Simulation summary

At the r2SCAN+rVV10 level, the reaction [C4H9N]H* + HfCp(NMe2)3 → [C4H9N]Hf(C5H5)(NMe2)2* + HNMe2 (HfCp(NMe2)3 = (cyclopentadienyl)tris(dimethylamido)hafnium) at a full inhibitor layer of butylamine (bound by BuNH2 + OH* → C4H10N* + H2O; 4.2 per nm²) on a-HfO₂ with an OH site density of 6.7 sites/nm² (1.19 nm² surface unit cell) (remark: one patch of a glass that a learned potential made) shows a Bader charge of the reacting H atom at the transition state of 0.45 e and a Bader charge of the reacting Hf atom at the transition state of 2.39 e.

According to r2SCAN+rVV10, the reaction O-H* + O-Ru(EtCp)* → (O)2Ru* + EtCpH (later ligand exchange; following O-H* + Ru(EtCp)(dmpd) → O-Ru(EtCp)* + Hdmpd; the grafted Ru is bonded to one O and one OH of the surface; dmpd = 2,4-dimethylpentadienyl) on amorphous SiO2 with 4.1 OH per nm² (1.45 nm² cell) (remark: one patch of a glass that a learned potential made) has a Bader charge of the reacting H atom at the transition state of 0.22 e, a Bader charge of the reacting O atom at the transition state of -1.38 e and a Bader charge of the reacting Ru atom at the transition state of 0.94 e.